Computed values

When the complex formed by a tin substitutional and hydrogen in an interstitial position (Sn(Ge)–H(i)) in Ge (μ_tot(q = 0) = 1 μB, μ_tot(q = -1) = 0 μB) is calculated with DFT-r2SCAN (remark: one charge is never the lowest (negative U); such values missed their lab check), the emission linewidth at 0 K for electron capture by the 0 charge state is 0.08 eV. When CH3N(CH2)CH3* dissociation to CH3N(CH2)CH2* + H* on the IrAl(110) surface exposing both Al and Ir is calculated with RPBE//rev-vdW-DF2, the forward activation barrier from the adsorbed reactant is 0.67 eV. When the reaction O-H* + Hf(NEtMe)4 → O-Hf(NEtMe)3* + HNEtMe (first ligand exchange) on hydroxylated α-Al2O3(0001), with 15.3 bridging OH per nm² (1.37 nm² cell) is calculated with transition-state theory on r2SCAN+rVV10 (remark: this method missed its lab check on barriers), the log10 of the rate constant in s⁻¹ from the adsorbed state at 100 °C is 6.9, the log10 of the rate constant in s⁻¹ from the adsorbed state at 200 °C is 8.2, the log10 of the rate constant in s⁻¹ from the adsorbed state at 300 °C is 8.9 and the log10 of the rate constant in s⁻¹ from the adsorbed state at 400 °C is 9.5. We ran LAK on r2SCAN geometries on an O atom (bonded to 2 In, 1 Ga and 1 Zn; 3.07 Å from the defect) at interstitial H (charge -1; as H on metal; nearest metals In at 1.8 Å, In at 1.9 Å, Ga at 2.8 Å, In at 3.4 Å and Ga at 3.5 Å) in a-InGaZnO (In:Ga:Zn = 2:1:1) (remark: such values missed their lab check; a learned potential made the glass; usually not the lowest form at this charge) and found that its ¹⁷O quadrupolar coupling constant C_Q is 2.56 MHz. When an O atom (neighbours Ga at 1.81 Å (which has 4 O), Zn at 2.03 Å (4 O), In at 2.12 Å (4 O); 3.02 Å from the defect) at an O vacancy holding one H (charge +1; as H on metal; the missing O was bonded to 1 In and 2 Ga; nearest metals In at 2.0 Å, Ga at 2.7 Å, Ga at 2.9 Å, Zn at 3.2 Å and Zn at 3.3 Å) in low-density a-InGaZnO4 model with ρ = 4.75 g·cm⁻³ is calculated with LAK ΔSCF on r2SCAN geometries (remark: not checked against measurements; a learned potential made the glass; includes a lasting rearrangement of the glass; without the cell's charged background, about 0.2 eV higher per unit of positive charge), the O 1s chemical shift in binding energy, referenced to the average of all O sites in the defect-free film is -0.29 eV. When Zr on Hf's site in monoclinic HfO2 in P21/c (charge -1, spin 1/2, about C1 symmetry, nucleus: O with 3 Hf at 2.12 to 2.24 Å and 1 Zr at 2.25 Å, 2.25 Å from the atom with the most spin) is calculated with r2SCAN on HSE06 geometries (remark: in a test radical the isotropic part was over 25% off the all-electron value), the a_iso(¹⁷O) is -3.72 MHz and the anisotropic ¹⁷O hyperfine coupling constant b (A∥ = a + 2b) is -5.50 MHz. When vacancy-mediated titanium diffusion in TaSi2 in P6222 (at a Ta lattice site with a paired Ta vacancy, rich limits bounded by the pure elements or by spontaneously forming vacancies, no competing compounds included) is calculated with PBEsol on r2SCAN geometries (remark: the same calculation in r2SCAN missed its lab check; an upper bound; diffusion in real samples may be far faster), the Q with thermal equilibrium vacancies (Ta-rich limit) is 8.84 eV and the Q with thermal equilibrium vacancies (Si-rich limit) is 7.10 eV. When Pt2Mo-type VNi2 in Immm is calculated with RPBE (remark: not checked against measurements), the electron-phonon coupling parameter is 0.397, the λtr (∥ a) is 0.511, the λtr along the b axis is 0.384, the λtr,c is 0.445 and the ω_log is 20.8 meV. We ran r2SCAN+rVV10 on the etch step (*CH2)(*O)2SiF + H(g) → (*O)2SiHF + *CH2• (H• breaking the Si-C back bond, from the Si side; CH2 in place of one of the site's O neighbours) on hydroxylated α-cristobalite SiO2(101) with 4.9 single silanols per nm² (1.63 nm² slab cell) and found that its zero-point vibrational energy correction to the barrier from the adsorbed state is 0.13 eV, its change in zero-point energy from the separated reactants to the transition state is 0.15 eV, its ZPE contribution to the adsorption energy of the unreacted adsorbed state is 0.02 eV and its ZPE correction to the reaction energy (separated reactants → product) is 0.17 eV. When an O atom (bonded to 1 In, 1 Ga and 2 Zn; 3.22 Å from the defect) at interstitial H (charge -1; as H on metal; nearest metals Zn at 1.7 Å, In at 1.8 Å, Zn at 2.6 Å, Ga at 3.2 Å and Zn at 3.2 Å) in amorphous In-Ga-Zn oxide (In:Ga:Zn = 1:1:4) is calculated with HSE06 on r2SCAN geometries (remark: such values missed their lab check; a learned potential made the glass; usually not the lowest form at this charge), the ¹⁷O quadrupolar coupling constant C_Q is -2.97 MHz. We ran r2SCAN+rVV10 on rev-vdW-DF2 geometries on an ordered monolayer of the carboxylic acid C12H24O2 (R-COOH → RCOO* + ½ H2, R = undecyl) on clean Cu(100) single-crystal surface (3.94 molecules/nm², 1 per cell) (remark: not checked against measurements) and found that its grafting energy per molecule from the vapour onto the ungrafted surface (favourable when negative) is -2.09 eV and its work function of the bare surface is 4.66 eV. When the gas-phase reaction ReCp(CO)2(NCMe) → ReCp(CO)2 + MeCN (NCMe: acetonitrile) is calculated with a collision-limit estimate on CCSD(T)//PBE0-D3(BJ) (remark: not checked against measurements), the log₁₀ of the upper-bound high-pressure-limit rate coefficient in s⁻¹ at 200 °C is -1.3, the log₁₀ of the upper-bound high-pressure-limit rate coefficient in s⁻¹ at 300 °C is 2.0 and the log₁₀ of the upper-bound high-pressure-limit rate coefficient in s⁻¹ at 400 °C is 4.3.